Computed values

formula  space group  functional  remark  mixing energy relative to ZrIBr₂ and ZrClBr₂ in the Cmcm structure [meV atom⁻¹]
orthorhombic Zr₂IClBr₄  No. 38  r2SCAN+rVV10  doubtful: it includes the strain energy of another functional's geometry  -3.551